Computed values

r²SCAN gives B2 TiZn [Pm-3m, #221] a volume per atom of 15.2 Å^3/atom.